Calculations on tetragonal BIrNbPt6 (P4/mcc) with r2SCAN+rVV10 yield a volume of 14.7 Å³ per atom. Calculations on cubic As3Ga4Sb (P-43m) with r2SCAN+rVV10 yield a formation energy of -0.35 eV per atom.